DFT results

InIr$_2$Ti [I4/mmm] / HISS / calculated band gap 0.0 eV
ZrNa$_2$Se$_3$ [C2/m] / evGW0@r2SCAN / calculated band gap 2.5 eV
InN [F-43m], +1.6% biaxial strain in the (001) plane, other dimensions held / mBJ / calculated band gap 0.5 eV [lab value: unstrained InN (zincblende, F-43m): band gap = 0.61 eV (direct)]
Al3PAsSb [C222] / HSE06 / calculated band gap 1.5 eV
V3Mo [P4/mmm] / HISS+SOC / calculated band gap 0.0 eV
PbMgNa$_2$Se$_4$ [I$\bar{4}$], pressure: 1 GPa / optB86b-vdW (remark: doubtful: it relaxed to a cell whose proportions differ from the given one's by over 8%) / calculated band gap 0.9 eV
rutile germanium dioxide [P4$_2$/mnm], (110) biaxial strain, ε$_∥$ = -2.25%, ε$_⊥$ = 0 / HSE06 / calculated band gap 4.5 eV [lab value: unstrained GeO2 (rutile, P42/mnm): band gap = 4.68 eV]
SnCuF$_6$ [P$\bar{1}$], uniaxial strain ∥ [010]: -1.5% / r2SCAN+rVV10 / calculated band gap 1.0 eV
NaLi2TaO4 [C2/m] / BLYP / calculated band gap 3.1 eV
Os4Si3Ge [R3] / SCAN / calculated band gap 0.6 eV
Al$_3$NP$_2$ [P6$_3$mc] / r2SCAN / calculated band gap 0.6 eV
Ba$_4$P$_2$S [Cmce] / PBEsol+D3(BJ) / calculated band gap 0.6 eV
Ga5N2As3 [I-4m2] / PBEsol0 / calculated band gap 1.4 eV
NiGeF6 [R-3] / HISS / calculated band gap 7.5 eV
NiFe$_5$ [P4/mmm], uniaxial strain ∥ [001]: +3% / HSE06 (remark: not the ground state) / calculated band gap 0.0 eV
GeSiO$_4$ [I$\bar{4}$], constrained to the SnSiO$_4$ lattice / PBEsol / calculated band gap 4.3 eV
Al$_2$GaAs$_3$ [I$\bar{4}$m2], uniaxial strain ∥ [001]: +1% / PBE0 / calculated band gap 2.7 eV
calcium nitride [P$\bar{3}$m1], biaxial ε$_∥$ = +1.2%, (10$\bar{1}$0) plane / PBEsol / calculated band gap 1.7 eV [lab value: unstrained Ca3N2 (α, anti-bixbyite, Ia-3): band gap = 1.55 eV]
Zr$_2$HfGeO$_8$ [P2/m], constrained to the HfTi$_2$GeO$_8$ lattice / HSE06 / calculated band gap 4.7 eV
FeSr$_2$BaO$_5$ [Immm] / HSE06 / calculated band gap 0.0 eV
PtSSe [P$\bar{3}$m1] / sX-LDA (remark: doubtful: the gap is so narrow that the bands may be crossed or inverted) / calculated band gap 0.0 eV
SnHgF$_6$ [R$\bar{3}$] / DD-r2SCANH / calculated band gap 7.3 eV
SbGa$_2$Al$_3$As$_6$ [P3m1] / PBEsol+SOC / calculated band gap 0.0 eV
CuRuNb [P6$_3$/mmc], constrained to the NbRuIr lattice / HSE06 / calculated band gap 0.0 eV